Computed values

Q: What does r²SCAN+rVV10 give for orthorhombic TiNiTe$_{2}$ (Cmce)?
A: The CIELAB lightness L* is 71, the a* is 2, the color parameter b* is 0.00 and the C*$_{ab}$ is 2.

Q: What does DFT (r2SCAN) give for rhombohedral Y$_{2}$NS (R$\bar{3}$m)?
A: The CIELAB lightness L* is 59, the a* is 22, the color parameter b* is 41 and the C*$_{ab}$ is 46.

Q: What does DFT (r2SCAN) give for orthorhombic CoSc$_{4}$Ge$_{8}$ (Pmm2)?
A: The CIELAB lightness L* is 77, the a* is 1, the color parameter b* is -1 and the C*$_{ab}$ is 1.

Task: estimate the DFT (r2SCAN) result for CrFeAs (F-43m).
Answer: CIELAB lightness L* 72, a* 8, color parameter b* -5 and C*$_{ab}$ 10

Q: What does DFT (r2SCAN) give for tetragonal ZnPt$_{4}$Ca$_{2}$Ge$_{3}$ (P$\bar{4}$m2)?
A: The CIELAB lightness L* is 80, the a* is 1, the color parameter b* is 8 and the C*$_{ab}$ is 8.

Task: estimate the DFT (r2SCAN) result for HfZrPd (P4/mmm).
Answer: CIELAB lightness L* 82, a* 0.00, color parameter b* 4 and C*$_{ab}$ 4

Q: What does DFT (r2SCAN) give for trigonal Ta$_{3}$TiC$_{2}$As$_{2}$ (P3m1)?
A: The CIELAB lightness L* is 77, the a* is 2, the color parameter b* is 6 and the C*$_{ab}$ is 6.

Q: What does DFT (r2SCAN) give for La2ThRe2N6 (I4/mmm)?
A: The CIELAB lightness L* is 61, the a* is 6, the color parameter b* is -2 and the C*$_{ab}$ is 6.

Task: estimate the r²SCAN+rVV10 result for orthorhombic Sn$_{3}$Se$_{2}$S (Immm).
Answer: CIELAB lightness L* 82, a* 0.00, color parameter b* -5 and C*$_{ab}$ 5

Task: estimate the DFT (r2SCAN) result for hexagonal AgPdMg (P6$_{3}$/mmc).
Answer: CIELAB lightness L* 83, a* 14, color parameter b* 13 and C*$_{ab}$ 19

Q: What does DFT (r2SCAN) give for trigonal Au$_{7}$Cu$_{3}$Pd (P3m1)?
A: The CIELAB lightness L* is 82, the a* is 2, the color parameter b* is 5 and the C*$_{ab}$ is 5.

Q: What does DFT (r2SCAN) give for tetragonal PdNiP (P4/nmm)?
A: The CIELAB lightness L* is 70, the a* is -1, the color parameter b* is 1 and the C*$_{ab}$ is 2.

Q: What does DFT (r2SCAN) give for hexagonal ordered Mg$_{1.5}$Hg$_{1.5}$Pd (P$\bar{6}$2m)?
A: The CIELAB lightness L* is 91, the a* is 1, the color parameter b* is 5 and the C*$_{ab}$ is 5.

Task: estimate the DFT (r2SCAN) result for cubic SnAlV$_{6}$ (Pm$\bar{3}$).
Answer: CIELAB lightness L* 80, a* -3, color parameter b* 2 and C*$_{ab}$ 3

Q: What does DFT (r2SCAN) give for hexagonal Co$_{3}$ZrB$_{2}$ (P6/mmm)?
A: The CIELAB lightness L* is 79, the a* is 2, the color parameter b* is 3 and the C*$_{ab}$ is 4.

Q: What does DFT (r2SCAN) give for cubic InZnPtRh (F$\bar{4}$3m)?
A: The CIELAB lightness L* is 74, the a* is 4, the color parameter b* is 8 and the C*$_{ab}$ is 9.

Q: What does DFT (r2SCAN) give for tetragonal Cu$_{2}$NiMn (I4/mmm)?
A: The CIELAB lightness L* is 80, the a* is 0.00, the color parameter b* is 0.00 and the C*$_{ab}$ is 0.00.

Task: estimate the r²SCAN+rVV10 result for La6AsP2Te3 (C2/m).
Answer: CIELAB lightness L* 58, a* -7, color parameter b* -3 and C*$_{ab}$ 8

Task: estimate the DFT (r2SCAN) result for tetragonal AgPt$_{2}$Mg (I4/mmm).
Answer: CIELAB lightness L* 80, a* 3, color parameter b* 5 and C*$_{ab}$ 5

Task: estimate the DFT (r2SCAN) result for La2PdAu3 (Pmm2).
Answer: CIELAB lightness L* 68, a* 9, color parameter b* -5 and C*$_{ab}$ 10

Q: What does DFT (r2SCAN) give for cubic Ni$_{2}$Sc (Fd$\bar{3}$m)?
A: The CIELAB lightness L* is 83, the a* is 3, the color parameter b* is 5 and the C*$_{ab}$ is 6.

Task: estimate the DFT (r2SCAN) result for tetragonal AlZn$_{4}$Cu$_{3}$Y$_{2}$ (P$\bar{4}$m2).
Answer: CIELAB lightness L* 84, a* 2, color parameter b* 23 and C*$_{ab}$ 23

Q: What does DFT (r2SCAN) give for Ca3Pd4Al4 (I-43m)?
A: The CIELAB lightness L* is 83, the a* is -1, the color parameter b* is 11 and the C*$_{ab}$ is 11.

Task: estimate the DFT (r2SCAN) result for trigonal Ti$_{3}$O (P$\bar{3}$1c).
Answer: CIELAB lightness L* 78, a* 2, color parameter b* 1 and C*$_{ab}$ 2